Simulation summary

rev-vdW-DF2//r²SCAN+rVV10 predicts that the reaction O-SiMe(NMe2)2* + NH3 → O-SiMe(NH2)(NMe2)* + HNMe2 (co-reactant's ligand exchange; following O-H* + SiMe(NMe2)3 → O-SiMe(NMe2)2* + HNMe2; the grafted Si is bonded to one O of the surface) on low-cristobalite SiO2(101) carrying 4.9 single (Q³) SiOH groups per 100 Å² (computational cell spanning 1.63 nm^2) (remark: r2SCAN+rVV10 missed its lab check on barriers; a higher saddle may lie on the way; a lower path may exist) has an activation barrier (from the adsorbed state) of 1.56 eV, a transition-state energy (relative to the separated reactants) of 0.93 eV and a reverse barrier (from the adsorbed products) of 1.28 eV.
r²SCAN+rVV10 predicts that the reaction P=O + HCl → P(Cl)-OH of one molecule with one P=O bond in borophosphosilicate glass (Si28B6P4O75, B:P:Si = 3:2:14) (on average for 2 bonds taken as representative) (remark: barely checked against measurements; the glass is a bond-switching model; probably about 0.2 eV too low, to judge by coupled cluster on molecules; many such bonds gave no path; the molecule may have easier ways to react) has an activation barrier (from the molecule's lowest state beside the bond) of 1.36 eV.
PBE0-D3(BJ) on r²SCAN+rVV10 geometries predicts that the reaction Se-Se + HBr → Se-Br + H-Se of one molecule with one Se-Se bond in amorphous GeSe2 network (representative site, Se–Se bond 2.35 Å, attacked Se bound to 1 Se and 1 Ge, leaving Se bound to 1 Se and 1 Ge at 91° to the bond) (remark: barely checked against measurements; a learned potential made the glass; probably about 0.2 eV too low, to judge by coupled cluster on molecules) has an activation barrier (from the molecule's lowest state beside the bond) of 1.44 eV.
r²SCAN+rVV10 gives the reaction SiMe2(NMe2)2 → SiMe2(NMe2)* + NMe2* (dissociative adsorption) on bare monoclinic HfO2(-111) (1.31 nm² simulation cell) (remark: this method missed its lab check on barriers) an activation barrier (from the adsorbed state) of 0.48 eV, a reverse barrier of 0.52 eV and an overall barrier (largest rise from any state to a later one) of 0.48 eV.
RPBE//r²SCAN+rVV10 gives the reaction Bi (adatom) + As (top layer) → Bi (top layer) + As (adatom) (an adatom's exchange into the top layer) on clean (110) face of InAs (1.57 nm² simulation cell) (remark: not checked against measurements) an activation barrier of 0.73 eV and a reverse barrier (from an intermediate) of 0.56 eV.
HSE06-D3(BJ)//r²SCAN+rVV10 gives the reaction PH3(g) + CH3* → PH2* + CH4(g) (exchange with a surface group; the molecule's H atom bonds to the surface group's C atom, and the rest of the molecule stays on the surface) at a surface Ga atom on otherwise clean GaSb(110) (a neighbouring Sb bears H, 1.58 nm² cell) (remark: not checked against measurements) an activation barrier (from the adsorbed state) of 1.30 eV, a transition-state energy (relative to the separated reactants) of 0.27 eV and a reverse barrier (from the adsorbed products) of 1.37 eV.
HSE06-D3(BJ)//r²SCAN+rVV10 gives the reaction SiHCl3(g) → SiCl3* + H* (dissociative adsorption) at the two atoms of one dimer (bare Si and bare Si) on otherwise H-covered 3C-SiC(001)-2×1 (1.52 nm² cell) (remark: r2SCAN+rVV10 missed its lab check on barriers) an activation barrier (from the adsorbed state) of 0.43 eV, a transition-state energy (relative to the separated reactants) of -0.33 eV, a reverse barrier of 2.95 eV and an overall barrier (largest rise from any state to a later one) of 0.43 eV.
RPBE//r²SCAN+rVV10 predicts that the reaction CH3* + H* → CH4(g) (recombinative desorption) at the two atoms of one dimer (Ge-CH3 and Sn-H) on otherwise Cl-terminated Ge(001)-(2×1) (2.56 nm² simulation cell) (remark: r2SCAN+rVV10 missed its lab check on barriers; the surface rearranged as it relaxed) has an activation barrier of 1.75 eV and a reverse barrier (from the adsorbed products) of 1.71 eV.
r²SCAN+rVV10 gives the ligand transfer F* + AlCl(CH3)2 → Cl* + AlF(CH3)2, which hands Cl to a top Hf atom (originally bonded to 6 F; already with 1 Cl in place of as many F) on HfF4(100) (1.52 nm² cell) (remark: this method missed its lab check on barriers; a higher saddle may lie on the way; a lower path may exist; the saddle may be that of another motion) an activation barrier (from the adsorbed state) of 0.81 eV, a transition-state energy (relative to the separated reactants) of -1.03 eV, a reverse barrier (from the adsorbed products) of 0.33 eV and an overall barrier (largest rise from any state to a later one, desorption included) of 2.16 eV.
r²SCAN+rVV10 gives the etch step (*Ge)2(*GeF)GeF + H2O(g) + H2O(g) → (*Ge)2(*GeF)Ge(OH) + HF(g) + H2O(g) (H2O replacing F, with a second H2O as the proton's relay) on (100) germanium with a 2×1 dimer reconstruction and every dimer atom singly F-terminated (lateral cell size: 1.28 nm²) (remark: this method missed its lab check on barriers) an activation barrier (from the adsorbed state) of 0.31 eV, a transition-state energy (relative to the separated reactants) of -1.24 eV, a reverse barrier (from the adsorbed products) of 0.12 eV and an overall barrier (largest rise from any state to a later one, desorption included) of 1.71 eV.
HSE06-D3(BJ)//r²SCAN+rVV10 with a ωB97M-V cluster correction gives the etch step (*N)Si(OH)3 + H2O(g) + H2O(g) → *NH + H2O(g) + Si(OH)4(g) (H2O breaking the last Si-N back bond, with a second H2O as the proton's relay; once the site has reacted with 2 H2O) on NH2/NH-terminated β-Si3N4(0001) (6.0 NH2/nm², 6.0 NH/nm²) (lateral cell size: 1.50 nm²) (remark: r2SCAN+rVV10 missed its lab check on barriers) an activation barrier (from the adsorbed state) of 1.90 eV, a transition-state energy (relative to the separated reactants) of 0.75 eV and a reverse barrier (from the adsorbed products) of 2.25 eV.
HSE06-D3(BJ)//r²SCAN+rVV10 gives the reaction H2S → SH* + H* (dissociative adsorption) on bare InP(110) (1.47 nm² cell) (remark: r2SCAN+rVV10 missed its lab check on barriers) an activation barrier (from the adsorbed state) of 0.93 eV, a transition-state energy (relative to the separated reactants) of -0.04 eV and a reverse barrier of 1.21 eV.
r²SCAN+rVV10 gives the reaction SiH(NMe2)3 → SiH(NMe2)2* + NMe2* (dissociative adsorption) on adsorbate-free anatase TiO2(101) (computational cell spanning 1.16 nm^2) (remark: this method missed its lab check on barriers) an activation barrier (from the adsorbed state) of 0.71 eV, a transition-state energy (relative to the separated reactants) of -0.76 eV, a reverse barrier of 0.77 eV and an overall barrier (largest rise from any state to a later one) of 0.71 eV.
HSE06-D3(BJ)//r²SCAN+rVV10 gives the reaction O-H* + BCl3 → O-BCl2* + HCl (first ligand exchange) on wurtzite ZnO(10-10), hydroxylated with 3.0 nm⁻² terminal OH, 3.0 nm⁻² bridging OH and 3.0 nm⁻² H2O (1.34 nm² simulation cell) (remark: r2SCAN+rVV10 missed its lab check on barriers; other bonds change too; the products lie above the transition state; the saddle covers only part of the step) an activation barrier (from the adsorbed state) of 0.51 eV and a transition-state energy (relative to the separated reactants) of -1.46 eV.
HSE06-D3(BJ)//r²SCAN+rVV10 predicts that the reaction O-SiMe3* + [AlMe2(OiPr)]2 → O-Al2Me3(OiPr)2* + SiMe4 (inhibitor's displacement; following O-H* + SiMe3(NMe2) → O-SiMe3* + HNMe2; the grafted Si is bonded to one O of the surface) on hydroxylated α-Al2O3 substrate, (0001) face, bridging OH site density 15.3 nm⁻² (1.37 nm² simulation cell) (remark: not checked against measurements) has an activation barrier (from the adsorbed state) of 3.95 eV, a transition-state energy (relative to the separated reactants) of 2.80 eV, a reverse barrier (from the adsorbed products) of 4.42 eV and an overall barrier (largest rise from any state to a later one, desorption included) of 3.95 eV.
RPBE//r²SCAN+rVV10 gives the reaction H(g) + H* → H2(g) (abstraction by a radical) at a surface N adatom on H-covered AlN(0001)-2×2 with N adatoms (1.00 nm² cell) (remark: r2SCAN+rVV10 missed its lab check on barriers) an activation barrier (from the adsorbed state) of 0.43 eV, a transition-state energy (relative to the separated reactants) of 0.46 eV, a reverse barrier (from the adsorbed products) of 0.13 eV and an overall barrier (largest rise from any state to a later one, desorption included) of 0.46 eV.
PBE0-D3(BJ) on r²SCAN+rVV10 geometries predicts that the reaction Si-O + HCl → Si-Cl + H-O of one molecule with one Si-O bond in borosilicate glass with four B to 15 Si (modelled as Si30B8O72) (at the bond with the lowest transition state found) (remark: barely checked against measurements; the glass is a bond-switching model; probably about 0.2 eV too low, to judge by coupled cluster on molecules) has an activation barrier (from the molecule's lowest state beside the bond) of 1.07 eV.
r²SCAN+rVV10 gives the reaction In(CH3)3(g) → In(CH3)2* + CH3* (dissociative adsorption; In(CH3)2 goes to the As atom and CH3 to the In atom) at two bonded surface atoms (bare In and bare As) on clean InAs(110) (1.57 nm² cell) (remark: this method missed its lab check on barriers; no saddle was found; the barrier from the intact adsorbed state is unknown) an activation barrier (from the start of the path) of 0.00 eV.
HSE06-D3(BJ)//r²SCAN+rVV10 gives the reaction AsH* → As* + H* (decomposition of an adsorbed fragment; the group's H moves to a surface Ge atom that is two bonds from its site) bridging the two atoms of one dimer (Ge and Ge) on otherwise clean Si(001)-2×1 with a top layer of Ge (computational cell spanning 2.36 nm^2) (remark: r2SCAN+rVV10 missed its lab check on barriers; the path was followed in a higher electronic state) an activation barrier of 1.13 eV and a reverse barrier of 0.78 eV.
ωB97M-V//r²SCAN+rVV10 predicts that the reaction SiH4(g) → SiH3* + H* (dissociative adsorption) at two atoms of one trimer (bare As and bare As) on clean GaAs (111)B substrate with the (2×2) surface structure (1.66 nm² simulation cell) (remark: r2SCAN+rVV10 missed its lab check on barriers; a lower path may exist) has an activation barrier (from the adsorbed state) of 2.36 eV, a transition-state energy (relative to the separated reactants) of 2.05 eV and an overall barrier (largest rise from any state to a later one) of 2.36 eV.
HSE06-D3(BJ)//r²SCAN+rVV10 predicts that the reaction Te (adatom) + P (top layer) → Te (top layer) + P (adatom) (an adatom's exchange into the top layer) on clean (110) face of GaP (1.25 nm² simulation cell) (remark: not checked against measurements) has an activation barrier of 1.09 eV and a reverse barrier of 0.54 eV.
r²SCAN+rVV10 gives the reaction Mg (adatom) + Al (top layer) → Mg (top layer) + Al (adatom) (an adatom's exchange into the top layer) on clean (110) face of AlAs (1.36 nm² simulation cell) (remark: not checked against measurements) an activation barrier of 1.50 eV and a reverse barrier of 1.39 eV.
RPBE//r²SCAN+rVV10 gives the ligand transfer F* + AlCl(CH3)2 → CH3* + AlFCl(CH3), which hands CH3 to a top Al atom (originally bonded to 6 F; already with 1 CH3 in place of as many F) on sixfold-coordinated site on the α-AlF3 (01-12) surface (in-plane supercell area: 1.92 nm2) (remark: r2SCAN+rVV10 missed its lab check on barriers; a lower path may exist) an activation barrier (from the adsorbed state) of 2.11 eV, a transition-state energy (relative to the separated reactants) of 1.22 eV and a reverse barrier (from the adsorbed products) of 0.50 eV.
RPBE//r²SCAN+rVV10 gives the reaction GeH3(g) + H* → GeH4(g) (abstraction by a radical) at a surface Si atom on H-passivated Si(111) (1.15 nm² simulation cell) (remark: r2SCAN+rVV10 missed its lab check on barriers; a barrierless path may exist) an activation barrier (from the adsorbed state) of -0.09 eV, a transition-state energy (relative to the separated reactants) of 0.07 eV, a reverse barrier (largest rise from a minimum to a saddle) of 0.24 eV and an overall barrier (largest rise from any state to a later one, desorption included) of 0.16 eV.